## SrCaGe3 (space group Cmcm, orthorhombic)
r2SCAN results
minimum Ge–Ge interatomic distance: 2.49 angstrom
shortest Ca–Ge bond length: 3.09 angstrom
shortest Sr–Ge bond length: 3.35 angstrom

## C10H17Br2N3 (space group P2_1, monoclinic)
r2SCAN+rVV10 results
shortest H–N bond length: 1.02 angstrom
shortest C–H bond length: 1.08 angstrom
shortest C–N bond length: 1.33 angstrom
shortest H–Br bond length: 2.22 angstrom

## RaPb2AtF5 (space group P4/nmm)
r2SCAN results
shortest Pb–F bond length: 2.30 angstrom
shortest Ra–F bond length: 2.86 angstrom
shortest Pb–At bond length: 3.67 angstrom

## IrPd2Zn8 (space group Immm, orthorhombic)
r2SCAN results
shortest Ir–Zn bond length: 2.56 angstrom
shortest Pd–Zn bond length: 2.57 angstrom
minimum Zn–Zn interatomic distance: 2.63 angstrom

## AmTiO3Cl (space group C2/m, monoclinic)
r2SCAN results
shortest Ti–O bond length: 1.85 angstrom
shortest Am–O bond length: 2.23 angstrom
shortest Am–Cl bond length: 2.95 angstrom

## CdAm6Si2S14 (space group P3, trigonal)
r2SCAN results
shortest Si–S bond length: 2.08 angstrom
shortest Cd–S bond length: 2.66 angstrom
shortest Am–S bond length: 2.83 angstrom

## CsBaPuCl6 (space group P-31c)
r2SCAN+U results
shortest Pu–Cl bond length: 2.74 angstrom
shortest Ba–Cl bond length: 3.07 angstrom
shortest Cs–Cl bond length: 3.51 angstrom

## Rb2PaNpSe4 (space group P2/m, monoclinic)
r2SCAN+rVV10 results
shortest Pa–Se bond length: 2.91 angstrom
shortest Np–Se bond length: 2.96 angstrom
shortest Rb–Se bond length: 3.39 angstrom

## Zr2CuAs (space group Amm2, orthorhombic)
r2SCAN results
shortest Cu–As bond length: 2.44 angstrom
shortest Zr–Cu bond length: 2.76 angstrom

## SrCa2PbBr8 (space group P2/m)
r2SCAN+rVV10 results
shortest Ca–Br bond length: 2.88 angstrom
shortest Pb–Br bond length: 3.00 angstrom
shortest Sr–Br bond length: 3.01 angstrom

## SrNi10P6 (space group Cmce, orthorhombic)
r2SCAN results
shortest Ni–P bond length: 2.16 angstrom
shortest Sr–P bond length: 3.18 angstrom

## Fe4Pt5Ga (space group P4/mmm, tetragonal)
r2SCAN results
shortest Pt–Ga bond length: 2.67 angstrom
shortest Fe–Pt bond length: 2.68 angstrom

## SrGaCmO4 (space group I4mm)
r2SCAN results
shortest Ga–O bond length: 1.92 angstrom
nearest-neighbour distance d(Cm–O): 2.34 angstrom
shortest Sr–O bond length: 2.38 angstrom

## BaAu2Ge2 (space group P4/nmm, tetragonal)
r2SCAN results
shortest Au–Ge bond length: 2.66 angstrom
shortest Ba–Au bond length: 3.52 angstrom

## Co2TaAl (space group Fm-3m, cubic)
r2SCAN results
shortest Co–Al bond length: 2.56 angstrom
shortest Co–Ta bond length: 2.56 angstrom

## Zr2AlC (space group R-3m, rhombohedral)
r2SCAN results
shortest Zr–C bond length: 2.30 angstrom
shortest Zr–Al bond length: 3.04 angstrom

## Nb3Co3N (space group Fd-3m, cubic)
r2SCAN results
shortest Nb–N bond length: 2.15 angstrom
minimum Co–Co interatomic distance: 2.41 angstrom

## LaTcO4Cl (space group C2/m, monoclinic)
r2SCAN results
shortest Tc–O bond length: 1.72 angstrom
shortest La–O bond length: 2.44 angstrom
shortest La–Cl bond length: 2.86 angstrom

## Y3GaSe2 (space group Immm, orthorhombic)
r2SCAN results
shortest Y–Ga bond length: 2.88 angstrom
shortest Y–Se bond length: 2.91 angstrom

## FePO4 (space group P6422)
r2SCAN+U results
shortest P–O bond length: 1.53 angstrom
shortest Fe–O bond length: 1.86 angstrom

## Cu8Au4Ga (space group Pmm2)
r2SCAN results
shortest Cu–Ga bond length: 2.31 angstrom
shortest Cu–Au bond length: 2.55 angstrom
minimum Cu–Cu interatomic distance: 2.55 angstrom

## Ba2MgBr6 (space group P21/c)
r2SCAN+rVV10 results
shortest Mg–Br bond length: 2.63 angstrom
shortest Ba–Br bond length: 3.24 angstrom

## CrSnS2 (space group C2/m, monoclinic)
r2SCAN results
shortest Cr–S bond length: 2.38 angstrom
shortest Sn–S bond length: 2.74 angstrom

## CrPd4PtP (space group P4/mmm, tetragonal)
r2SCAN results
shortest Pd–P bond length: 2.41 angstrom
shortest Cr–Pt bond length: 2.75 angstrom

## BaSrPH (space group Amm2, orthorhombic)
r2SCAN+rVV10 results
shortest Sr–H bond length: 2.52 angstrom
shortest Ba–H bond length: 2.95 angstrom
shortest Sr–P bond length: 2.95 angstrom

## Fe6IrGe (space group R-3m)
r2SCAN results
minimum Fe–Fe interatomic distance: 2.50 angstrom
shortest Fe–Ge bond length: 2.53 angstrom
shortest Fe–Ir bond length: 2.53 angstrom

## CoNi2Zn4 (space group I4/mmm, tetragonal)
r2SCAN results
shortest Co–Zn bond length: 2.44 angstrom
shortest Ni–Zn bond length: 2.44 angstrom

## BaGa3Al (space group I4mm, tetragonal)
r2SCAN results
shortest Ga–Al bond length: 2.64 angstrom
shortest Ba–Ga bond length: 3.49 angstrom

## Ca6IrAu (space group P-31c, trigonal)
r2SCAN results
shortest Ca–Ir bond length: 2.77 angstrom
shortest Ca–Au bond length: 2.94 angstrom

## KCuCdF6 (space group Imma, orthorhombic)
r2SCAN results
shortest Cu–F bond length: 1.87 angstrom
shortest Cd–F bond length: 2.15 angstrom
shortest K–F bond length: 2.83 angstrom

## Fe3Pt (space group Fm-3m)
r2SCAN results
minimum Fe–Fe interatomic distance: 2.56 angstrom
shortest Fe–Pt bond length: 2.56 angstrom

## arsenic oxychloride (AsOCl) (space group C2, monoclinic)
r2SCAN+rVV10 results
shortest As–O bond length: 1.78 angstrom
shortest As–Cl bond length: 2.24 angstrom